Calculated properties

| Formula | Symmetry | Case | Theory | Remark | Result |
|---|---|---|---|---|---|
| 2H-tungsten(IV) sulfide | P6₃/mmc | arsenic dopant on a tungsten site | DD-RSH-CAM | this method missed its lab check on levels | zero-phonon line energy E_ZPL for capture of an electron by the defect with charge 0 1.24 eV; lattice relaxation energy for electron capture by the 0 charge state 0.03 eV; luminescence peak if a centre of charge 0 captures an electron radiatively 1.21 eV; photoluminescence linewidth at 300 K for recombination of a conduction-band electron with the defect in charge state 0 0.09 eV |
| trigonal tellurium | P3₁21 | tungsten in an interstitial position | HSE06 | an unsure finite-size correction; a lower state may be missing; this method missed its lab check on levels | zero-phonon line energy E_ZPL for capture of an electron by the defect with charge +1 0.37 eV; lattice relaxation energy for electron capture by the +1 charge state 0.23 eV; average phonon energy ⟨ħω⟩ for electron trapping at a defect of charge +1 10 meV; lower-bound Huang-Rhys factor for capture of an electron by the defect with charge +1 23.8; classical barrier for nonradiative electron capture in the +1 charge state 0.02 eV |
| tetragonal barium metatitanate | - | copper in an interstitial position | DD-RSH-CAM | the perfect host is probably unstable at 0 K; a lower state may be missing; this method missed its lab check on levels | zero-phonon line energy E_ZPL for capture of an electron by the defect with charge +3 3.65 eV; lattice relaxation energy for electron capture by the +3 charge state 1.26 eV; average phonon energy ⟨ħω⟩ for electron trapping at a defect of charge +3 83 meV; lower-bound Huang-Rhys factor for capture of an electron by the defect with charge +3 15.2; classical barrier for nonradiative electron capture in the +3 charge state 1.12 eV; luminescence peak if a centre of charge +3 captures an electron radiatively 2.38 eV |
| diamond cubic Si | Fd-3m | interstitial Al | r2SCAN with HSE06 band edges | a charge may not be stable; a lower state may be missing | zero-phonon line energy E_ZPL for capture of an electron by the defect with charge +2 0.90 eV; lattice relaxation energy for electron capture by the +2 charge state 0.02 eV; photoluminescence linewidth at 300 K for recombination of a conduction-band electron with the defect in charge state +2 0.08 eV |
| C (carbon) | Fd-3m | palladium at a substitutional site | HSE06 | - | zero-phonon line energy E_ZPL for capture of an electron by the defect with charge +1 3.03 eV; lattice relaxation energy for electron capture by the +1 charge state 0.29 eV; average phonon energy ⟨ħω⟩ for electron trapping at a defect of charge +1 85 meV; lower-bound Huang-Rhys factor for capture of an electron by the defect with charge +1 3.4; classical barrier for nonradiative electron capture in the +1 charge state 6.43 eV; luminescence peak if a centre of charge +1 captures an electron radiatively 2.74 eV |
| ZnO (zinc monoxide) | - | platinum in an interstitial position | r2SCAN with HSE06 band edges | a lower state may be missing; an unsure finite-size correction | zero-phonon line energy E_ZPL for capture of an electron by the defect with charge +4 1.94 eV; lattice relaxation energy for electron capture by the +4 charge state 1.27 eV; average phonon energy ⟨ħω⟩ for electron trapping at a defect of charge +4 12 meV; lower-bound Huang-Rhys factor for capture of an electron by the defect with charge +4 102.6; classical barrier for nonradiative electron capture in the +4 charge state 0.09 eV; photoluminescence linewidth at 300 K for recombination of a conduction-band electron with the defect in charge state +4 0.61 eV |
| ordered Hf₀.₅Zr₀.₅O₂ | P-1 | yttrium dopant on a hafnium site, chemically ordered alloy | r2SCAN with HSE06 band edges + a polaron self-interaction correction | a charge may not be stable; this method missed its lab check on levels | zero-phonon line energy E_ZPL for capture of an electron by the defect with charge 0 4.66 eV; lattice relaxation energy for electron capture by the 0 charge state 1.03 eV; average phonon energy ⟨ħω⟩ for electron trapping at a defect of charge 0 51 meV; lower-bound Huang-Rhys factor for capture of an electron by the defect with charge 0 20.4; classical barrier for nonradiative electron capture in the 0 charge state 3.20 eV; photoluminescence linewidth at 300 K for recombination of a conduction-band electron with the defect in charge state 0 0.62 eV |
| ordered Ga₀.₁₂₅Al₀.₈₇₅N | Cm | boron in an interstitial position, chemically ordered alloy | HSE06 | a lower state may be missing; this method missed its lab check on levels | E_ZPL (hole capture, initial charge +1) 2.81 eV; reorganisation energy λ for hole capture by a centre of charge +1 1.25 eV; ⟨ħω⟩ (h⁺ capture, initial q = +1) 89 meV; Huang–Rhys factor (lower bound) for hole capture in the +1 charge state 14.0; classical barrier height Eb for nonradiative h⁺ capture at q = +1 0.48 eV; PL band maximum ħω_max for radiative capture of a VBM hole in charge state +1 1.56 eV |
| GaP (gallium monophosphide) | - | sodium dopant on a gallium site | DD-RSH-CAM | - | zero-phonon line energy E_ZPL for capture of an electron by the defect with charge -1 1.38 eV; lattice relaxation energy for electron capture by the -1 charge state 0.21 eV; average phonon energy ⟨ħω⟩ for electron trapping at a defect of charge -1 27 meV; lower-bound Huang-Rhys factor for capture of an electron by the defect with charge -1 7.8; classical barrier for nonradiative electron capture in the -1 charge state 1.62 eV; luminescence peak if a centre of charge -1 captures an electron radiatively 1.17 eV |
| cuprite (red copper oxide) | - | molybdenum dopant on a copper site | HSE06 | - | zero-phonon line energy E_ZPL for capture of an electron by the defect with charge +1 1.15 eV; lattice relaxation energy for electron capture by the +1 charge state 0.04 eV; luminescence peak if a centre of charge +1 captures an electron radiatively 1.11 eV; photoluminescence linewidth at 300 K for recombination of a conduction-band electron with the defect in charge state +1 0.10 eV |
| 2H-tungsten(IV) selenide | P6₃/mmc | palladium dopant on a tungsten site | r2SCAN+rVV10 with HSE06 band edges | - | E_ZPL (hole capture, initial charge -1) 0.78 eV; reorganisation energy λ for hole capture by a centre of charge -1 0.07 eV; emission FWHM at 300 K for hole capture in charge state -1 0.14 eV |
| rutile tin(IV) oxide | P4₂/mnm | vanadium dopant on a tin site | HSE06 | this method missed its lab check on levels | zero-phonon line energy E_ZPL for capture of an electron by the defect with charge +1 1.79 eV; lattice relaxation energy for electron capture by the +1 charge state 0.82 eV; average phonon energy ⟨ħω⟩ for electron trapping at a defect of charge +1 79 meV; lower-bound Huang-Rhys factor for capture of an electron by the defect with charge +1 10.3; classical barrier for nonradiative electron capture in the +1 charge state 0.29 eV; luminescence peak if a centre of charge +1 captures an electron radiatively 0.97 eV |
| HfO2 | Pca21 | interstitial Pd | r2SCAN with HSE06 band edges | a lower state may be missing | zero-phonon line energy E_ZPL for capture of an electron by the defect with charge +1 3.29 eV; lattice relaxation energy for electron capture by the +1 charge state 1.38 eV; average phonon energy ⟨ħω⟩ for electron trapping at a defect of charge +1 55 meV; classical barrier for nonradiative electron capture in the +1 charge state 0.67 eV; photoluminescence linewidth at 300 K for recombination of a conduction-band electron with the defect in charge state +1 0.73 eV |
| YAG (yttrium aluminium garnet) | Ia-3d | boron dopant on an yttrium site | r2SCAN with HSE06 band edges + a polaron self-interaction correction | - | zero-phonon line energy E_ZPL for capture of an electron by the defect with charge +1 4.62 eV; lattice relaxation energy for electron capture by the +1 charge state 1.27 eV; average phonon energy ⟨ħω⟩ for electron trapping at a defect of charge +1 71 meV; lower-bound Huang-Rhys factor for capture of an electron by the defect with charge +1 18.0; classical barrier for nonradiative electron capture in the +1 charge state 2.21 eV; photoluminescence linewidth at 300 K for recombination of a conduction-band electron with the defect in charge state +1 0.75 eV |
| beta-Si3N4 | P63/m | Pt on Si's site | HSE06 | - | E_ZPL (hole capture, initial charge -2) 3.22 eV; reorganisation energy λ for hole capture by a centre of charge -2 0.91 eV; ⟨ħω⟩ (h⁺ capture, initial q = -2) 72 meV; Huang–Rhys factor (lower bound) for hole capture in the -2 charge state 12.7; classical barrier height Eb for nonradiative h⁺ capture at q = -2 1.45 eV; PL band maximum ħω_max for radiative capture of a VBM hole in charge state -2 2.30 eV |
| wurtzite cadmium(II) selenide | P6₃mc | silicon in an interstitial position | r2SCAN+rVV10 with HSE06 band edges | a lower state may be missing; the guest may have taken a host atom's site; an unsure finite-size correction | E_ZPL (hole capture, initial charge +3) 0.79 eV; reorganisation energy λ for hole capture by a centre of charge +3 1.62 eV |
| tetragonal PbTiO3 | P4mm | Y on Pb's site | DD-RSH-CAM | this method missed its lab check on levels | E_ZPL (hole capture, initial charge 0) 2.88 eV; reorganisation energy λ for hole capture by a centre of charge 0 1.07 eV; ⟨ħω⟩ (h⁺ capture, initial q = 0) 78 meV; Huang–Rhys factor (lower bound) for hole capture in the 0 charge state 13.8; classical barrier height Eb for nonradiative h⁺ capture at q = 0 0.76 eV; PL band maximum ħω_max for radiative capture of a VBM hole in charge state 0 1.81 eV |
| ordered Sc₀.₁₂₅Al₀.₈₇₅N | Cm | molybdenum dopant on an aluminum site, ordered alloy, Wyckoff position 2a, coordinated by 4 N at an average distance of 1.91 Å | HSE06 | - | E_ZPL (hole capture, initial charge 0) 3.49 eV; reorganisation energy λ for hole capture by a centre of charge 0 0.88 eV; ⟨ħω⟩ (h⁺ capture, initial q = 0) 74 meV; Huang–Rhys factor (lower bound) for hole capture in the 0 charge state 11.9; classical barrier height Eb for nonradiative h⁺ capture at q = 0 1.94 eV; PL band maximum ħω_max for radiative capture of a VBM hole in charge state 0 2.61 eV |
| zinc-blende AlAs | F-43m | interstitial Zn | r2SCAN with HSE06 band edges | a lower state may be missing | E_ZPL (hole capture, initial charge 0) 1.24 eV; reorganisation energy λ for hole capture by a centre of charge 0 0.16 eV; ⟨ħω⟩ (h⁺ capture, initial q = 0) 38 meV; Huang–Rhys factor (lower bound) for hole capture in the 0 charge state 4.3; classical barrier height Eb for nonradiative h⁺ capture at q = 0 1.78 eV; emission FWHM at 300 K for hole capture in charge state 0 0.23 eV |
| rutile titanium(IV) oxide | - | gold in an interstitial position | r2SCAN with HSE06 band edges | a lower state may be missing | E_ZPL (hole capture, initial charge +1) 1.71 eV; reorganisation energy λ for hole capture by a centre of charge +1 1.15 eV; ⟨ħω⟩ (h⁺ capture, initial q = +1) 42 meV; classical barrier height Eb for nonradiative h⁺ capture at q = +1 0.07 eV |
| InAl7N8 | Cm | interstitial Ti, an ordered alloy | r2SCAN with HSE06 band edges | a lower state may be missing; an unsure finite-size correction | E_ZPL (hole capture, initial charge +2) 2.30 eV; reorganisation energy λ for hole capture by a centre of charge +2 0.82 eV; ⟨ħω⟩ (h⁺ capture, initial q = +2) 80 meV; Huang–Rhys factor (lower bound) for hole capture in the +2 charge state 10.3; classical barrier height Eb for nonradiative h⁺ capture at q = +2 0.66 eV; emission FWHM at 300 K for hole capture in charge state +2 0.63 eV |
| alpha-molybdic anhydride | - | potassium in an interstitial position | HSE06 | a lower state may be missing; this method missed its lab check on levels | E_ZPL (hole capture, initial charge 0) 3.21 eV; reorganisation energy λ for hole capture by a centre of charge 0 0.84 eV; ⟨ħω⟩ (h⁺ capture, initial q = 0) 76 meV; classical barrier height Eb for nonradiative h⁺ capture at q = 0 1.66 eV; PL band maximum ħω_max for radiative capture of a VBM hole in charge state 0 2.37 eV; emission FWHM at 300 K for hole capture in charge state 0 0.63 eV |
| AlN (aluminium nitride) | - | magnesium dopant on an aluminum site | DD-RSH-CAM | this method missed its lab check on levels | zero-phonon line energy E_ZPL for capture of an electron by the defect with charge 0 5.08 eV; lattice relaxation energy for electron capture by the 0 charge state 0.91 eV; average phonon energy ⟨ħω⟩ for electron trapping at a defect of charge 0 74 meV; lower-bound Huang-Rhys factor for capture of an electron by the defect with charge 0 12.3; classical barrier for nonradiative electron capture in the 0 charge state 4.74 eV; luminescence peak if a centre of charge 0 captures an electron radiatively 4.16 eV |
| cubic Y2O3 | Ia-3 | Nb on Y's site, on the 8a site with 6 O neighbours at a mean 2.28 Å | r2SCAN with HSE06 band edges | - | E_ZPL (hole capture, initial charge +1) 3.69 eV; reorganisation energy λ for hole capture by a centre of charge +1 1.06 eV; ⟨ħω⟩ (h⁺ capture, initial q = +1) 67 meV; Huang–Rhys factor (lower bound) for hole capture in the +1 charge state 15.8; classical barrier height Eb for nonradiative h⁺ capture at q = +1 1.63 eV; emission FWHM at 300 K for hole capture in charge state +1 0.68 eV |